First-principles data

* WCuAl4 in P4/mmm, #123: PBEsol density of states within about 0.2 eV of the Fermi level 0.401 states/eV per atom, Drude plasma energy (mean over directions) 4.430 eV, Drude plasma energy (in the basal plane) 4.348 eV, Drude plasma energy (along c) 4.590 eV, resistivity times mean free path, ρλ (mean over directions) 15.78 10⁻¹⁶ Ω m², resistivity times mean free path, ρλ (in the basal plane) 15.93 10⁻¹⁶ Ω m²
* La2Y2Ge2O in I4/mmm: HISS (remark: doubtful: the average over energy may be far from the value at the Fermi level itself, and can even change the other way) density of states within about 0.2 eV of the Fermi level 0.740 states/eV per atom
* ordered Ge0.2Si0.8C in Cm, #8: r2SCAN density of states within about 0.2 eV of the Fermi level 0.115 states/eV per atom
* ordered RhCd0.5Hg1.5 in Cmmm, #65, -3% axial strain in the [010] direction: vdW-DF-cx density of states within about 0.2 eV of the Fermi level 0.397 states/eV per atom